Computed values

formula; case; functional; remark; result
Al(CH3CH(CH2)CH3)2(Me-amd) adsorbed on Al/Rh-terminated RhAl(110); Me-amd: N,N'-dimethylacetamidinate; rev-vdW-DF2; this method missed its lab check; "surface binding energy of the adsorbate, Eb (negative if bound) -2.02 eV; energy of formation from Al(s), CH4(g), NH3(g) and H2(g) 6.42 eV"
atomic O adsorbed on amorphous Si2N2O with 1.7 NH2, 3.4 OH and 3.4 NH per nm²; at an adsorbate coverage of 0.85 per square nanometre; RPBE-D3//r2SCAN+rVV10; "not checked against measurements; one small patch, and a learned potential made the glass; the surface is metastable, as it has a lower form; a bond of the surface opens"; "adsorption energy, negative when adsorption is favourable -3.20 eV; Ead referenced to 0.5 O2 -0.31 eV"